Simulation summary

AlIr$_3$RuTa$_3$ (I4/mmm, tetragonal) | DFT-PBEsol (remark: doubtful) | enthalpy of mixing ΔH$_{mix}$ from the P4/mmm end members Ta$_3$Ru$_4$Al and Ta$_3$Ir$_4$Al 25.52 meV per atom